First-principles data

Formula; Case; Method; Remark; Segregation energy from the film's middle (negative if favorable) [eV per Si]
vacuum-separated Hf0.5Zr0.5O2 (111) slab containing 6 cation planes and constructed from the non-centrosymmetric orthorhombic structure (space group Pca2_1); polar axis c, Hf and Zr in alternate planes, 1×2 cell, with 2 × (OH⁻ added on the positive face and H⁺ added on the negative face), doped with 1 Si for Hf per 91 Å² cell, dopants in the outermost cation layer at the polarization's negative face; PBEsol on r2SCAN+rVV10 geometries; the same calculation in r2SCAN+rVV10 missed its lab check; -1.353